Computed values

Zr2N2O (I4/mmm) by HSE06 -> calculated band-gap energy 2.67 eV
MgZnSSe (P3m1) by HSE06@PBE -> calculated band-gap energy 2.60 eV
KBiHf2O6 (Amm2), -1.5% biaxial strain in the (100) plane by PBE -> calculated band-gap energy 3.60 eV
rock-salt PbTe (Fm-3m) by GW (G0W0 from PBE) -> calculated band-gap energy 1.09 eV; vs observed: band gap 0.32 eV (298 K)
Ni3Co3Fe2 (Pmmm), ε = +2.4% along [100], all other strain components zero by PBE -> calculated band-gap energy 0.00 eV
ZrHf4Se10 (P-3m1) by HSE06@PBE -> calculated band-gap energy 0.95 eV
HGaO2 (Pnma), at the lattice parameters of HScO2 by HSE06 -> calculated band-gap energy 3.45 eV; vs observed: HGaO2 (α, Pnma): optical gap 5.27 eV (direct allowed transition, sol-gel dip-coated film on quartz, UV-VIS absorption)
ScIn2GaO6 (P-6m2), at 8 GPa by HSEsol -> calculated band-gap energy 3.47 eV
PtSeTe (P3m1) by rev-vdW-DF2 -> calculated band-gap energy 0.00 eV
ScCsRb2F6 (I4/m), -2.4% (110) biaxial strain by r²SCAN -> calculated band-gap energy 6.93 eV
titanium(IV) oxide (TiO2) (P4_2/nmc), at the lattice parameters of HfO2 by GW (G0W0 from PBE) -> calculated band-gap energy 2.87 eV; vs observed: unstrained TiO2 (phase not stated): band gap 3.0 eV (298 K)
CdHgTe2 (P3m1), at 4 GPa by HSE06 -> calculated band-gap energy 0.68 eV
GeSb2Se2Te2, two-dimensional structure, +1.5% uniaxial strain along the shortest lattice vector, other dimensions fixed by HSE06@PBE -> calculated band-gap energy 0.76 eV
PbTlLi2 (Fm-3m) by LDA -> calculated band-gap energy 0.00 eV
HfAl2CaO6 (R32) by PBEsol -> calculated band-gap energy 3.92 eV
PtSnS3Se, two-dimensional structure, uniaxially strained by +3% along a shortest lattice vector by PBE0@PBE -> calculated band-gap energy 2.79 eV
La5LuO9 (P3m1) by PBE0@PBE -> calculated band-gap energy 6.55 eV
TiHfPb2O6 (P4mm) by PBE -> calculated band-gap energy 2.47 eV
CuInO (P2/c), uniaxial strain ∥ [100]: +4.5% by PBEsol -> calculated band-gap energy 0.00 eV
PbFCl-type PbFBr, at the lattice parameters of PbFCl by HSE06@PBE -> calculated band-gap energy 3.38 eV
CoNi3 (I4/mmm) by WC -> calculated band-gap energy 0.00 eV
AlNiMnTa (F-43m), at the lattice parameters of TaMnIrAl by PBE -> calculated band-gap energy 0.00 eV
B2 rubidium chloride, ε = +3.6% along [110], all other strain components zero by r²SCAN -> calculated band-gap energy 5.57 eV; vs observed: unstrained RbCl (Fm-3m): band gap 8.3 eV
HfZrO4 (P-4m2) by GW (G0W0 from LDA) -> calculated band-gap energy 6.10 eV